Computed values

Formula	Symmetry	System	Theory	Remark	Result	experiment
chalcopyrite CuInS2	I-42d	(110) slab, 5.9 Å thick	DFT-PBEsol	-	calculated minimum direct energy gap 0.893 eV	bulk CuInS2 (chalcopyrite, I-42d): band gap 1.5 eV (298 K)
Ge7Si	Cmm2	neutral Ge vacancy (VGe) (site 3 of 5), germanium-rich, 32 atoms/cell	SevenNet-l3i5 (machine-learned potential)	-	defect formation enthalpy ΔH_f 1.88 eV	-
TiWAl4	Amm2	(010) slab, 3.9 Å thick	DFT-PBE	-	density of states within about 0.2 eV of the Fermi energy 0.844 states/eV per atom	-
Cu4OS	P-43m	-	DFT-PBEsol	-	calculated band gap 1.14 eV	-
Nb	-	(111) film, about 10 Å thick, with Au for the outermost Nb	revPBE	doubtful	density of states within about 0.2 eV of the Fermi energy 1.064 states/eV per atom	-
monoclinic NaOH	-	-	DFT-r2SCAN	-	calculated minimum direct energy gap 3.737 eV	-
diamond cubic Si	-	(111) slab, H-passivated thin film, t = 9.5 Å	DFT-HSE06	-	valence band maximum below the vacuum level 5.23 eV	-
Cd3Al2SnO8	Cm	-	revTPSS	doubtful	directional harmonic mean hole mass ⟨1/m_h*⟩⁻¹ 3.878 m_e	-
vacancy-ordered double perovskite Rb2SnBr6	Fm-3m	neutral interstitial Br (Br_i), 36 atoms/cell	DFT-r2SCAN	doubtful: the cell's symmetry or starting geometry may have kept it from a lower structure	total magnetic moment per cell 1 Bohr magnetons; maximum spin magnetic moment on a single atom 0.325 Bohr magnetons	-
Sc3InN4	P4/mmm	(110) slab, 11.4 Å thick	DFT-PBE	-	valence band maximum below the vacuum level 3.93 eV	-
rock-salt PbSe	Fm-3m	(001) slab, 12.2 Å thick	HSE06@PBE	-	valence band maximum below the vacuum level 4.63 eV	-
hexagonal TaSi2	-	-	revPBE	-	density of states within about 0.2 eV of the Fermi energy 0.366 states/eV per atom	-
B2 PdCu	Pm-3m	neutral Cu vacancy (VCu), copper-rich, 32 atoms/cell	DFT-PBE	-	defect formation enthalpy ΔH_f 1.39 eV	-
SnBiSbTe4	R3m	ultrathin sheet, 1 layer thick	optB88-vdW	doubtful	conduction band minimum below the vacuum level 4.45 eV	-
GaAl4P5	Cm	neutral P vacancy (VP) (site 2 of 5), 30 atoms/cell	DFT-PBE	-	average outward breathing displacement of the defect's nearest neighbours -0.188 Å; maximum change in position of a host atom 0.502 Å	-
Pt2CdIn3Zn2	I4mm	-	DFT-PBEsol	-	formation energy -0.18 eV per atom	-